{"compound": "bare Mo(110)", "system": "diethylzinc adsorbed on a full inhibitor layer of aniline (bound by aniline → C6H6N* + ½ H2; 2.6 per nm²), less one molecule per cell,, 1.54 nm² cell", "method": "r²SCAN+rVV10", "remark": "not checked against measurements", "molecular ΔE_ads (negative for binding) [eV]": -1.95}
{"compound": "bare TiSi2(001) (C54 phase) vs OH-terminated amorphous SiO2 (4.1 groups/nm²)", "system": "initial uptake of tricarbonyl(trimethylenemethane)ruthenium after the inhibitor (dimethylamino)trimethylsilane (100 Pa; a layer with a one-molecule gap in each cell wherever it stays), gas-phase precursor at a pressure of 10 Pa", "method": "transition-state theory on optB88-vdW//r²SCAN+rVV10 (no better than guessing on published processes)", "remark": "r2SCAN+rVV10 missed its lab check on sticking probabilities; first steps on ideal surfaces, not a film's selectivity; one patch of a glass that a learned potential made; the reference surface relaxed to a lower form; the slab has a lower form; this approach missed its lab check on selectivity; uptake on SiO2 is rough; uptake on TiSi2(001) is rough", "lg of the uptake rate on TiSi2(001) relative to that on SiO2, at 150 °C": 15.8}
{"compound": "MgF2(110)", "system": "reaction Mg* + 2 F* + 2 CH4(g) → Mg vacancy + Mg(CH3)2(g) + 2 HF(g) at a top Mg atom (originally bonded to 5 F), 1.58 nm² cell", "method": "r²SCAN+rVV10", "remark": "this method missed its lab check on which materials etch", "energy change of the overall reaction per etched atom [eV]": 10.48}
{"compound": "amorphous 3:1:2 indium-gallium-zinc oxide", "system": "O atom (bonded to 2 In and 1 Ga; 3.98 Å from the defect) at interstitial H (charge -1; as a hydroxyl; nearest metals Zn at 2.3 Å, Ga at 2.4 Å, Zn at 2.7 Å, In at 2.8 Å and Ga at 2.8 Å)", "method": "r²SCAN", "remark": "not checked against measurements; a learned potential made the glass; it may ionize in a larger cell; metals trap two of the electrons, and in HSE06 such forms are almost never as stable as charge +1; includes a lasting rearrangement of the glass; without the cell's charged background, about 0.2 eV higher per unit of positive charge; with the core hole its sign may differ", "initial-state chemical shift of the O 1s binding energy from its mean in the defect-free film [eV]": -0.59, "defect-induced initial-state shift in the O 1s binding energy of the same atom [eV]": -0.19}
{"compound": "S substitution for Ni at the (110) TB in MnP-type NiSi", "system": "Γ = 1/0.68 atoms/nm²", "method": "PBEsol", "remark": "not checked against measurements; the fracture surfaces are metastable", "Rice-Wang embrittlement energy per solute atom, signed negative for embrittlers and positive for cohesion enhancers, solute not redistributed after cleavage [eV]": -1.88}
{"compound": "ionizing collision of an electron with a free WCl2(OH) molecule producing WCl(OH) + Cl⁺ + 2e", "method": "B2GP-PLYP-D3(BJ)//ωB97X-D3(BJ)", "remark": "not checked against measurements; a ground state's spin is unsure", "thermodynamic threshold (T = 0 K) [eV]": 17.11}
{"compound": "GeH2(SiH3) + H channel of gas-phase GeH3(SiH3) dissociation", "method": "r²SCAN-D4//ωB97X-D3(BJ)", "remark": "not checked against measurements", "0 K bond dissociation energy [eV]": 3.35}
{"compound": "TiAlN2", "space_group": "I41/amd", "system": "interstitial Si, an ordered alloy", "method": "RPBE on r²SCAN geometries", "remark": "not checked against measurements; a lower, disordered structure isn't counted", "heat of solution of Si from bulk silicon [eV]": 8.58}
{"compound": "C substituting for Se in free-standing monolayer GaSe", "method": "r²SCAN+rVV10", "remark": "not checked against measurements", "formation energy when neutral (from graphite and solid Se) [eV]": 4.32}
{"compound": "an isolated pair of neutral Na and Pt atoms", "system": "lowest electronic state found, head-on collision, by centre-of-mass energy", "method": "scalar-relativistic CCSD(T)", "remark": "not checked against measurements; less sure, as one determinant describes the pair poorly", "minimum interatomic separation R_min in a collision at 300 eV [Å]": 0.765}
{"compound": "amorphous 4:1:1 indium-gallium-zinc oxide", "system": "O atom (bonded to 4 In at 2.15 to 2.55 Å), quenched structure 3, no defects", "method": "r²SCAN", "remark": "such values missed their lab check; a learned potential made the glass; the sign means little, as η is near 1", "¹⁷O NMR quadrupolar coupling parameter C_Q [MHz]": 1.66, "asymmetry parameter of the nuclear quadrupole interaction": 1}
{"compound": "CoSi2(111) without adsorbates, its outer trilayer consisting of one Co plane between two Si planes", "system": "surface Si atom (bonded to 3 Co and 2 Si, and to Sn of the adsorbate; 0.1 Å below the adsorbate-free surface's top heavy atom) beside reacted Sn(NMe2)4 (split into C6H18N3Sn (on Co and Si) and C2H6N (on Si)), adsorbed at an areal density of 0.91/nm²", "method": "r²SCAN ΔSCF on r²SCAN+rVV10 geometries", "remark": "its lab check passed, but had no case like this; other products may be lower", "binding energy of the Si 2p3/2 photoemission line (zero at the Fermi level, calibrated using one measured line) [eV]": 98.86, "Si 2p3/2 BE shift from the substrate signal [eV]": -0.53, "initial-state term of ΔE_B(Si 2p3/2) relative to the substrate line [eV]": -0.34, "final-state contribution to the Si 2p3/2 core-level shift relative to the substrate peak [eV]": -0.19}
{"compound": "Sr dissolved interstitially in low-k organosilicate glass (SiCOH) with two CH3 groups for every three Si", "system": "E_F at midgap", "method": "r²SCAN", "remark": "not checked against measurements; the glass is a bond-switching model", "equilibrium charge state [e]": 2}
{"compound": "Si0.5Ge0.5(100)-(2×1):H surface (initially one H per dimer atom) with HF added at a coverage of 0.8 nm⁻²", "system": "recoil ejection of SiHF from the surface, whole SiHF group kicked along the outward surface normal, 2 Si–Si bonds to the surface, group's Si atom 1.47 Å below the topmost atom, 1.22 nm² cell, 0 K", "method": "r²SCAN molecular dynamics", "remark": "not checked against measurements", "kinetic energy left in the outward centre-of-mass motion of SiHF once free of the surface, estimated for a recoil of 7.019 eV [eV]": 0.33}
{"compound": "the sublimation 1/2 Hf2(C6H18N4Si)2(NMe2)4(s) → HfC10H30N6Si(g) (C6H18N4Si has SMILES CN(C)[Si]([N-2])(N(C)C)N(C)C)", "system": "molecular crystal, space group P21/c, 2 formula units per primitive cell", "method": "rev-vdW-DF2", "remark": "this method missed its lab check on differences between like compounds; probably too high, as the crystal has no thermal expansion or disorder", "molar entropy of sublimation at T = 298 K and p = 1 bar [J/(mol K)]": 280}
{"compound": "regular Ga–O bond near the interface between amorphous InGa3Zn2O8 and amorphous HfO2 on top of it", "system": "2.2 Å into the amorphous InGa3Zn2O8 from interface 1, total charge 0, reaction: Ga-O + HF → Ga-F + H-O", "method": "r²SCAN", "remark": "one path at one site in one model; the bonds that change differ from those named; an end point may not be fully relaxed; more than one step, with one saddle converged; not checked against measurements", "energy at the top of the minimum-energy path relative to the unreacted neutral site and isolated HF [eV]": 0.50}